tetragonal Nb$_{8}$Ni$_{2}$PdSb$_{4}$ (space group I$\bar{4}$2m, #121) by r2SCAN meta-GGA => ΔE$_{f}$ -0.34 eV/atom
Hf5Zr20(CN)C24 (space group I4), no spin by r2SCAN meta-GGA => ΔE$_{f}$ -0.95 eV/atom
Hf3AuN (space group Pm-3m), neutral N vacancy, N-rich by r²SCAN+rVV10 => E$_{form}$ 4.56 eV
hexagonal P$_{3}$SmZn$_{3}$ (space group P6$_{3}$/mmc, #194) by r2SCAN meta-GGA => ΔE$_{f}$ -0.74 eV/atom